{"compound": "hexagonal Pd3W3Si2Ge", "space_group": "P-6, hexagonal", "method": "DFT-r2SCAN", "remark": "doubtful: it includes the strain energy of another functional's geometry", "energy of mixing from WPdGe and WPdSi in the P-62m structure [meV/atom]": -2.316}